TlPb4LaSe6 (I4_1/amd, No. 141), temperature: 600, bands: hse06, carriers: holes, doping: 19 by phonons at Γ and the response to a field (r²SCAN+rVV10) -> static permittivity, as AMSET was given it 82.6, polar phonon's effective energy 16 meV
magnesium boron nitride (P4/mmm, No. 123) by phonons at Γ and the response to a field (r²SCAN) -> static permittivity, as AMSET was given it 13.2, polar phonon's effective energy 66 meV
silicon telluride (C2/m, No. 12), temperature: 900, bands: hse06, carriers: electrons, doping: 19 by phonons at Γ and the response to a field (r²SCAN+rVV10) -> static permittivity, as AMSET was given it 8.4, polar phonon's effective energy 27 meV
MgAs2Te4 (R-3m, No. 166), temperature: 300, bands: hse06, carriers: electrons, doping: 19 by phonons at Γ and the response to a field (r²SCAN+rVV10) -> static permittivity, as AMSET was given it 126.4, polar phonon's effective energy 21 meV